{"formula": "CsKAgGaF6", "sg": "F-43m", "xc": "r²SCAN", "remark": "doubtful: it includes the strain energy of another functional's geometry", "mixing enthalpy with respect to Fm-3m Cs2AgGaF6 and Fm-3m K2AgGaF6 [meV per atom]": 8.047}